Computed values

Task: estimate the r²SCAN result for F at a vacancy of Cu near Cu on Al's site in CuAl (C2/m, no. 12) (replacing one 4i Al atom whose nearest neighbor is Cu at 2.43 Å, cell with β = 125°).
Answer: F offset from the closest perfect-lattice Cu site 1.50 Å

Q: What does PW6B95-D3(BJ)//ωB97X-D3(BJ) give for the reaction of MoO(OH)$_{3}$Cl with H$_{2}$O to form MoO(OH)$_{4}$ and HCl in the gas phase (remark: the same calculation in ωB97M-V missed its lab check on transition metals' reaction enthalpies)?
A: The Δ$_{r}$H(298 K) is 36.3 kJ mol⁻¹.